Simulation summary

Compound  Case  Method  Remark  C_Q(¹¹⁵In) [MHz]
amorphous InGaZnO4 (cooled at 270 K/ps)  In atom (bonded to 6 O; to 5 O without the defect; 2.87 Å from the defect) at interstitial H (charge -1; as a hydroxyl; nearest metals Ga at 2.5 Å, Zn at 2.6 Å, Zn at 2.7 Å, In at 2.7 Å and Zn at 2.8 Å)  LAK on r²SCAN geometries  such values missed their lab check, which had only other elements; a learned potential made the glass; it may ionize in a larger cell; metals trap two of the electrons, and in HSE06 such forms are almost never as stable as charge +1; includes a lasting rearrangement of the glass  265